- N vacancy with 2 H atoms added near the interface between Si<sub>3</sub>N<sub>4</sub> and the polar faces of Al<sub>0.25</sub>Ga<sub>0.75</sub>N, 1.2 Å on the a-Si<sub>3</sub>N<sub>4</sub> side of interface 1, Al<sub>0.25</sub>Ga<sub>0.75</sub>N(0001) metal face: hybrid DFT (HSE06) (remark: one site in one model; one charge is only metastable; this method missed its lab check) trap energy E<sub>T</sub> − E<sub>V</sub> for the +1/0 transition, with respect to the Al<sub>0.25</sub>Ga<sub>0.75</sub>N valence band 3.97 eV
- Mg substituting for Ga near the interface of Al<sub>2</sub>O<sub>3</sub> on Al<sub>0.25</sub>Ga<sub>0.75</sub>N(0001), 3.5 Å inside Al<sub>0.25</sub>Ga<sub>0.75</sub>N from interface 1, Al<sub>2</sub>O<sub>3</sub>/Al<sub>0.25</sub>Ga<sub>0.75</sub>N on the (0001) Ga face: hybrid DFT (HSE06) (remark: one site in one model; this method missed its lab check) trap energy E<sub>T</sub> − E<sub>V</sub> for the 0/-1 transition, with respect to the Al<sub>0.25</sub>Ga<sub>0.75</sub>N valence band 0.55 eV
- an O vacancy near the interface of SiO2 on the polar faces of Al0.25Ga0.75N, 1.0 Å into the amorphous SiO2 from interface 1, the metal face, (0001), of Al0.25Ga0.75N against SiO2: DFT (r2SCAN) (remark: one site in one model; includes a wider rearrangement of the stack; the same calculation in HSE06 missed its lab check) trap energy E<sub>T</sub> − E<sub>V</sub> for the +2/0 transition, with respect to the Al<sub>0.25</sub>Ga<sub>0.75</sub>N valence band 1.69 eV